Calculated properties

transition-state theory on optB88-vdW//r2SCAN+rVV10 gives the reaction TiCl4 → TiCl3* + Cl* at a full inhibitor layer of acetylacetone (enol) (bound by Hacac → C5H7O2* + ½ H2; 2.5 per nm²), less one molecule per cell, on bare Ru(0001) surface (lateral cell area 1.57 nm², under 10 Pa of gas) (remark: not checked against measurements; from a constrained structure, not a true saddle; other bonds change too; with estimated vibrations) a base-10 logarithm of the reverse rate coefficient in s⁻¹ at 250 °C of 12.5 and a base-10 logarithm of the reactive sticking coefficient, 250 °C of -0.3.
r2SCAN+rVV10 on rev-vdW-DF2 geometries predicts that an ordered monolayer of the silanetriol C12H28O3Si (O-H* + R-Si(OH)3 → O-Si(OH)2R* + H2O, R = dodecyl) on hydroxylated (0001) surface of α-Al2O3 with a bridging OH coverage of 15.3 per nm² (Γ = 5.11 molecules nm⁻², 1/cell) (remark: not checked against measurements; the silanes aren't cross-linked) has a per-molecule reaction energy ΔE_r (from the uncoated surface and gaseous reactant, ΔE_r < 0 favorable) of -0.92 eV.
ωB97M-V//ωB97X-D3(BJ) gives loss of NH2 from gas-phase TaO(NH2)⁺ to form TaO⁺ (remark: not checked against measurements) a reaction energy for dissociation at 0 K of 4.83 eV.
PBEsol on r2SCAN+rVV10 geometries gives the Al(111)/w-Al0.67Sc0.33N(0001)/Al(111) capacitor in short circuit (8 cation planes thick, ordered alloy with zigzag chains of the rarer cation, fcc Al strained to fit the film, abrupt single-domain model, with 1/3 F added for each outermost cation at its top interface, polarized away from the top interface) (remark: not checked against measurements; an electrode reconstructed; an electrode reconstructed in the reference capacitor) a ΔΦ_Bn (top interface, vs. stoichiometric interface) of 0.64 eV.
ωB97M-V//ωB97X-D3(BJ) predicts that the gas-phase dissociation Si(SiMe3)Cl3⁻ → Si(SiMe3)Cl2⁻ + Cl (remark: not checked against measurements) has a reaction energy for dissociation at 0 K of 2.82 eV.
r2SCAN-D4//ωB97X-D3(BJ) gives the HOPHO⁻ + OH channel of dissociative attachment to H3PO3 in the gas phase (parent molecule: phosphonic acid) (remark: not checked against measurements) a thermodynamic threshold (T = 0 K) of 3.12 eV.
r2SCAN gives an O atom (bonded to 2 In, 1 Ga and 1 Zn; 2.87 Å from the defect) at interstitial H (charge +1; as a hydroxyl; nearest metals Ga at 2.5 Å, Ga at 2.5 Å, In at 2.7 Å, In at 2.7 Å and In at 3.0 Å) in amorphous InGaZnO4 (cooled at 3 K/ps) (remark: such values missed their lab check; a learned potential made the glass) a ¹⁷O QCC (C_Q) of 2.55 MHz and an asymmetry parameter η of the electric field gradient tensor of 0.70.
PBEsol on r2SCAN geometries gives shear displacement of 1/2[1-10] across the (111) slip plane in TiAl (P4/mmm) (3% compressive strain normal to the plane, including the work done against the constant normal stress) (remark: not checked against measurements) an unstable SFE with both in-plane and out-of-plane relaxation of 540 mJ/m².
transition-state theory with Eckart tunneling on ωB97M-V//ωB97X-D3(BJ) gives the gas-phase abstraction reaction of NbI5 with CH3 to give NbI4 and CH3I (remark: not checked against measurements; overstated, as the saddle lies below the reactants) a log10 of the fraction of collisions leading to reaction at 100 °C (high-pressure limit) of -3.0, a log10 of the fraction of collisions leading to reaction at 200 °C (high-pressure limit) of -2.9, a log10 of the fraction of collisions leading to reaction at 300 °C (high-pressure limit) of -2.9 and a log10 of the fraction of collisions leading to reaction at 400 °C (high-pressure limit) of -2.9.
B2GP-PLYP-D3(BJ)//ωB97X-D3(BJ) predicts that gaseous Si(SiH3)Cl2 (name: dichloro(silyl)silicon) (remark: not checked against measurements) has a VIE of 8.21 eV, a VEA of 1.56 eV, an EA_adiab of 2.37 eV and an anion vertical electron detachment energy (VEDE) of 3.02 eV.
r2SCAN+rVV10 predicts that polar orthorhombic (Pca21) HfO2 with Ti on 6.25% of the cation sites ((111) layer strained biaxially by -3%, random alloy modelled by a single Hf30Ti2O64 SQS, no domain walls, long axis as 1 and polarization direction as 3, fluorite taken as the nonpolar reference) (remark: not checked against measurements) has an elastic stiffness coefficient c11 (Voigt notation) of 478 GPa, an elastic stiffness coefficient c22 (Voigt notation) of 437 GPa, an elastic stiffness coefficient c33 (Voigt notation) of 402 GPa, an elastic stiffness coefficient c23 (Voigt notation) of 146 GPa, an elastic stiffness coefficient c13 (Voigt notation) of 150 GPa and an elastic stiffness coefficient c12 (Voigt notation) of 202 GPa.
r2SCAN ΔSCF gives Al on Si's site next to Zn on Si's site in diamond cubic Si (Fd-3m) (charge -1, atom: Zn with 3 Si at 2.32 to 2.33 Å and 1 Al at 2.75 Å, part of the defect) (remark: such values missed their lab check, which had only other elements; one k-point can split like atoms by about 0.3 eV; less sure, as charge may have moved towards the hole) a ΔE_B(Zn 2p) relative to Zn_Si (q = -2) of 1.01 eV and a Zn 2p XPS shift due to final-state effects (referenced to zinc substituting for silicon in the -2 charge state) of 0.11 eV.